Formula; Space group; Functional; Remark; Result; lab value
hexagonal Ca₄OI₆; No. 186; r2SCAN+rVV10; -; mean atomic volume 31.2 Å³/atom; -
hexagonal Sn₄NaKAs₄; No. 187; r2SCAN; -; net magnetic moment μ 0.00 μB/atom; -
orthorhombic AlSCl; No. 29; r2SCAN+rVV10; -; calculated band gap 4.93 eV; -
monoclinic Tl₃Ag₇Te₄; No. 6; PBE; -; net magnetic moment μ 0.00 μB/atom; -
LuZr2O5F; Imm2; r2SCANh; -; mean atomic volume 11.5 Å³/atom; -
monoclinic V₂O₅; No. 9; r2SCAN; -; enthalpy of formation -2.41 eV/atom; V2O5 (Pmmn): formation enthalpy -1551.3 kJ/mol (298 K)
orthorhombic Pt₃IrNi₂Hf₂; No. 65; r2SCAN; -; "maximum on-site magnetic moment 0.23 μB; magnetic polarization J 0.05 T; abs((N_↑ − N_↓)/(N_↑ + N_↓)) at EF 61 %; energy advantage of parallel spin alignment over the best alternative arrangement 6 meV per magnetic atom"; -
orthorhombic CrLuSe₃; No. 62; r2SCAN+rVV10; -; calculated Eg^dir 0.60 eV; -
rhombohedral NiEr₂Sb₂; No. 160; r2SCAN; 4f moments left out; net magnetic moment μ 0.00 μB/atom; -
cubic IrSm; No. 221; PBE; -; enthalpy of formation -0.62 eV/atom; -
tetragonal TmBa₂O₃F; No. 107; HSE06; 4f levels left out; calculated Eg^dir 5.06 eV; -
monoclinic WNiCa₂O₆; No. 14; r2SCAN+U; -; net magnetic moment μ 0.00 μB/atom; -